Calculated properties

1. AgAl3 in Pmmm, on the lattice of NiAl3: r2SCAN (remark: doubtful: two programs disagree under PBEsol) mean Fermi speed 10.80 10⁵ m/s
2. titanium monosilicide (TiSi) in P4/mmm, #123, on the lattice of TiAl: r2SCAN mean Fermi speed 4.711 10⁵ m/s
3. ordered W0.5Mo0.5Al in Pmmm, #47: r2SCAN (remark: doubtful) mean Fermi speed 6.409 10⁵ m/s
4. ordered BaGa0.5Al0.5 in R3m, #160: rVV10 (remark: doubtful) mean Fermi speed 2.322 10⁵ m/s
5. CaYPt2 in P4/mmm, +0.75% uniaxial strain along [001]: PBEsol (remark: doubtful) mean Fermi speed 6.902 10⁵ m/s
6. MgScPdSn in F-43m: SOGGA11 (remark: doubtful) mean Fermi speed 5.621 10⁵ m/s
7. MgScZr in P3m1, #156: PBEsol+SOC (remark: doubtful) mean Fermi speed 2.119 10⁵ m/s
8. AuSn2 in Fm-3m, #225: HISS (remark: doubtful) mean Fermi speed 11.25 10⁵ m/s
9. Ca2Cu in I4/mmm, #139: WC+SOC mean Fermi speed 4.169 10⁵ m/s
10. SiZn2 in Immm, #71: PBEsol (remark: doubtful: two programs disagree under PBEsol) mean Fermi speed 12.65 10⁵ m/s, Poisson's ratio (Hill) 0.414, longitudinal sound velocity v_l (polycrystalline) 4.083 km/s
11. SiTa in Cmcm, #63: WC (remark: doubtful) mean Fermi speed 5.519 10⁵ m/s
12. STi2 in P-3m1, #164: HSE12+SOC (remark: doubtful) mean Fermi speed 2.832 10⁵ m/s
13. Ag2AlSn in P4/mmm, #123: r2SCAN+SOC (remark: doubtful) mean Fermi speed 11.41 10⁵ m/s
14. InSY2 in R-3m, #166: PBEsol (remark: doubtful) mean Fermi speed 4.533 10⁵ m/s
15. Al2ScSn in P4/mmm, #123, on the lattice of Mg2ScSn: HSE06 (remark: doubtful) mean Fermi speed 5.054 10⁵ m/s
16. Nb3Rh in Fm-3m, #225: r2SCAN (remark: doubtful) mean Fermi speed 3.497 10⁵ m/s
17. L12 AgPt3: PBEsol+SOC mean Fermi speed 3.558 10⁵ m/s
18. Ag3Al in Pmm2, on the lattice of Ag3In: PBEsol (remark: doubtful: the cells may differ in a second way, such as a distortion that only some of them made, so their differences needn't come from the stated change) mean Fermi speed 9.319 10⁵ m/s, Drude plasma energy ħω_p averaged over directions 7.569 eV, product of resistivity and electron mean free path, averaged over directions 10.15 10⁻¹⁶ Ω m²
19. IrLaNi in P-6m2, #187: rSCAN mean Fermi speed 1.849 10⁵ m/s
20. CuRu2W in P4/mmm, #123, on the lattice of WPt2Cu: r2SCAN (remark: doubtful) mean Fermi speed 3.608 10⁵ m/s
21. ZrGa2 in P6/mmm: r2SCAN+SOC (remark: doubtful) mean Fermi speed 4.741 10⁵ m/s
22. lanthanum(II) bromide (LaBr2) in R3m, #160, +2.4% biaxial strain in the (0001) plane, other dimensions held: vdW-DF3-opt1 mean Fermi speed 1.012 10⁵ m/s, E_strained − E_unstrained 6.943 meV atom⁻¹, direction-averaged in-plane stress σ_ip (positive for tension) 1.386 GPa
23. CuGaNi2 in P4/mmm, #123: optB88-vdW (remark: doubtful) mean Fermi speed 3.880 10⁵ m/s
24. L21 Au2CeIn: WC mean Fermi speed 2.482 10⁵ m/s, degree of spin polarisation around E_F 48.30 %, maximum local spin moment 0.507 μ_B